According to PBEsol, orthorhombic Nb4WCr3N4 in No. 38 (remark: without LO-TO splitting) has a highest Γ-point phonon frequency of 632 cm^-1.
According to PET-OMat-S (machine-learned potential), tetragonal Co2PtTiSi2 in No. 115 (remark: without LO-TO splitting) has a highest Γ-point phonon frequency of 397 cm^-1.
According to SevenNet-l3i5 (machine-learned potential), triclinic HgGaAlSe3Te in No. 1 (remark: without LO-TO splitting) has a highest Γ-point phonon frequency of 345 cm^-1.
According to MACE-MPA-0 (machine-learned potential), trigonal TiNiB in No. 164 (remark: without LO-TO splitting) has a highest Γ-point phonon frequency of 892 cm^-1.
At the PBEsol level, tetragonal PbMgSe2 in No. 123 (remark: without LO-TO splitting) shows a highest Γ-point phonon frequency of 139 cm^-1.
At the MACE-MPA-0 (machine-learned potential) level, rhombohedral CsLiTlBi in No. 160 (remark: without LO-TO splitting) shows a highest Γ-point phonon frequency of 270 cm^-1.
At the PET-OMat-S (machine-learned potential) level, orthorhombic Cu3MnSe2S2 in No. 35 (remark: without LO-TO splitting) shows a highest Γ-point phonon frequency of 366 cm^-1.
According to PET-OMat-S (machine-learned potential), orthorhombic Cd3Zn2Se2Te3 in No. 44 (remark: without LO-TO splitting) has a highest Γ-point phonon frequency of 189 cm^-1.
According to PBEsol, SrNbF6 in Fm-3m (remark: without LO-TO splitting) has a highest Γ-point phonon frequency of 623 cm^-1.
At the PBEsol level, BaYMn4P4 in P4/mmm (remark: without LO-TO splitting) shows a highest Γ-point phonon frequency of 415 cm^-1.
According to PBEsol, SrCaNI in R-3m (remark: without LO-TO splitting) has a highest Γ-point phonon frequency of 437 cm^-1.
According to PET-OMat-S (machine-learned potential), HfIr5Sn4 in P4/mmm (remark: without LO-TO splitting) has a highest Γ-point phonon frequency of 169 cm^-1.